a free-standing (001) film of 6 cation layers cut from antipolar orthorhombic (Pbca) ZrO2 (indexed on a 10.1 × 5.3 × 5.1 Å cell, bare, doped with 1 Al for Zr and 1 interstitial H per 53 Å² cell, dopants in the outermost cation layer) was studied in LDA on r2SCAN+rVV10 geometries (remark: not checked against measurements), where its Al doping energy ΔE with uptake of corundum Al2O3 and H2O and release of m-ZrO2 equals -0.836 eV per Al and its doping-induced change in the vacuum level difference (dopant-side surface minus opposite surface) equals -0.01 eV.